Calculated properties

When HfPtSSe3 (Cm) is calculated with PBE+D3(BJ), the lowest zone-centre optic mode frequency (negative when imaginary) is 70.95 cm⁻¹.

When SrLa (P-6m2) is calculated with PBEsol, the lowest zone-centre optic mode frequency (negative when imaginary) is 54.54 cm⁻¹.

We ran PBE on ordered InP0.5Sb0.5 (R-3m) and found that its lowest zone-centre optic mode frequency (negative when imaginary) is 69.42 cm⁻¹.

We ran PET-OMAD-S (machine-learned potential) on Ga5N2P2As (R3m) and found that its lowest zone-centre optic mode frequency (negative when imaginary) is 47.90 cm⁻¹.

We ran EAM (force field) on Co2AgCu4 (C2/m) and found that its lowest zone-centre optic mode frequency (negative when imaginary) is 80.02 cm⁻¹.

We ran PBEsol on ZnSnAsSb (R3m) and found that its lowest zone-centre optic mode frequency (negative when imaginary) is 38.29 cm⁻¹.

When MgCu2TiO4 (C2/m) is calculated with MACE-MPA-0 (machine-learned potential), the lowest zone-centre optic mode frequency (negative when imaginary) is 41.70 cm⁻¹.

We ran PET-OMAD-S (machine-learned potential) on Ta2WSi6 (C222) and found that its lowest zone-centre optic mode frequency (negative when imaginary) is 127.1 cm⁻¹.

We ran PBEsol on ordered Hf0.5Ti0.5C (P4/mmm) and found that its lowest zone-centre optic mode frequency (negative when imaginary) is 226.2 cm⁻¹.

When Ti2NbCN2 (Immm) is calculated with PBE, the lowest zone-centre optic mode frequency (negative when imaginary) is 188.8 cm⁻¹.

When Li2Ag (R3m) is calculated with PBE, the lowest zone-centre optic mode frequency (negative when imaginary) is 123.6 cm⁻¹.

We ran PBE on NaBiF4 (R-3m) and found that its lowest zone-centre optic mode frequency (negative when imaginary) is 77.08 cm⁻¹ and its mean high-frequency relative permittivity is 2.703.

We ran MACE-MPA-0 (machine-learned potential) on CdZnNCl (R3m) and found that its lowest zone-centre optic mode frequency (negative when imaginary) is 58.53 cm⁻¹.

We ran SevenNet-l3i5 (machine-learned potential) on Ti2GaSi (Pmc2_1) and found that its lowest zone-centre optic mode frequency (negative when imaginary) is 116.4 cm⁻¹.

We ran PET-OMAD-S (machine-learned potential) on AgCuAs2S2 (Pmn2_1) and found that its lowest zone-centre optic mode frequency (negative when imaginary) is 17.77 cm⁻¹.

We ran PBE on TiIrO4 (P2_1/c) and found that its lowest zone-centre optic mode frequency (negative when imaginary) is -106.8 cm⁻¹.

When CuGaPCl (R3m) is calculated with PBE, the lowest zone-centre optic mode frequency (negative when imaginary) is 36.64 cm⁻¹.

We ran PBEsol on ordered Cd0.4Hg0.6Se0.4Te0.6 (Imm2) and found that its lowest zone-centre optic mode frequency (negative when imaginary) is 18.41 cm⁻¹.

When CaCoNiAs2 (I-4m2) is calculated with PET-OMat-S (machine-learned potential), the lowest zone-centre optic mode frequency (negative when imaginary) is 84.67 cm⁻¹.

When ordered Ta0.5Nb0.5N (Imm2) is calculated with SevenNet-l3i5 (machine-learned potential), the lowest zone-centre optic mode frequency (negative when imaginary) is 162.4 cm⁻¹.

When NaScSTe (R3m) is calculated with PBE, the lowest zone-centre optic mode frequency (negative when imaginary) is 111.5 cm⁻¹.

When MnCuZn2 (P4/mmm) is calculated with SevenNet-l3i5 (machine-learned potential), the lowest zone-centre optic mode frequency (negative when imaginary) is 101.3 cm⁻¹.

When PtPd2Ni3Si3 (Amm2) is calculated with MACE-MPA-0 (machine-learned potential), the lowest zone-centre optic mode frequency (negative when imaginary) is 75.56 cm⁻¹.

When RhCuAl4 (I422) is calculated with PET-OMAD-S (machine-learned potential), the lowest zone-centre optic mode frequency (negative when imaginary) is 130.5 cm⁻¹.